r2SCAN+rVV10 + transition-state theory with a kT/h prefactor run on near-interface C dangling bond with three Si back-bonds at SiO2/4H-SiC(1-100), 1.2 Å into the 4H-SiC from interface 2, total charge 0, reaction: C• + H2 → C-H + H (remark: one path at one site in one model; the same calculation in HSE06 missed its lab check) finished: lg(kf/s⁻¹), ZPE-corrected, at 125 °C = 4.1, lg(kf/s⁻¹), ZPE-corrected, at 400 °C = 8.0, log10(k_reverse [s⁻¹]) at 125 °C, incl. ZPE = 7.1, log10(k_reverse [s⁻¹]) at 400 °C, incl. ZPE = 9.7